Calculated properties

## intermediate of the Cd(OH)(H2O)2-SeH + HF reaction (CdSe cluster model, Cd–Se cleavage, in water), 3 further explicit waters, etchant at 1 mol/L, a path on which the metal first binds the new group; at this point: with the bond whole and a new group other than water on the metal
B3LYP-D4/C-PCM results
length of the Cd–Se bond to the leaving group: 2.547 Å
new Cd–F bond length: 2.199 Å
angle subtended at the central atom by the added group and the leaving group: 123 °